Simulation summary

formula; symmetry; system; functional; remark; result
Ga6ZnCa2(110); C2/m, monoclinic; 20.1 Å film; DFT-HSE06; -; density of states within about 0.2 eV of the Fermi level 0.284 states/eV per atom
W5Ta4(101); I4/mmm, tetragonal; 6.1 Å film; DFT-r2SCAN; -; density of states within about 0.2 eV of the Fermi level 0.818 states/eV per atom
Ga8Cu3Pd2(010); Cmmm, orthorhombic; 18.4 Å film; r²SCAN+SOC; doubtful; density of states within about 0.2 eV of the Fermi level 0.272 states/eV per atom
PtRu3GeSi3(110); P4mm, tetragonal; 10.6 Å film; DFT-r2SCAN; doubtful; density of states within about 0.2 eV of the Fermi level 0.301 states/eV per atom
Al2InP2Sb; P3m1, trigonal; -; DFT-r2SCAN; -; density of states within about 0.2 eV of the Fermi level 0.064 states/eV per atom
ordered In0.25Ga0.75; -; thin (100)-oriented layer, about 8 Å thick ({110} on the underlying tetragonal axes), with Zn for the outermost Ga; AM05; doubtful; density of states within about 0.2 eV of the Fermi level 0.408 states/eV per atom
SnPd2BaSb(010); P21/m, monoclinic; 9.3 Å film; BEEF-vdW; doubtful; density of states within about 0.2 eV of the Fermi level 0.687 states/eV per atom
MoW6(100); Fmmm, orthorhombic; 7.9 Å film; DFT-PBEsol; -; density of states within about 0.2 eV of the Fermi level 0.863 states/eV per atom
Ag4Al; I4/m; -; DFT-HSE06; -; density of states within about 0.2 eV of the Fermi level 0.241 states/eV per atom
Hf2Rh2In; P4/mbm; (100) surface, 7.5 Å film; DFT-PBEsol; doubtful; density of states within about 0.2 eV of the Fermi level 0.766 states/eV per atom
Cr2V(001); I4/mmm, tetragonal; 17.2 Å film; DFT-r2SCAN; doubtful; "density of states within about 0.2 eV of the Fermi level 0.686 states/eV per atom; spin polarisation near the Fermi level -12.05 %; largest spin moment on one atom 2.990 μB"
ordered Ta0.5Nb0.5C(11-20); R3m, rhombohedral; 7.7 Å film; N12; -; density of states within about 0.2 eV of the Fermi level 0.473 states/eV per atom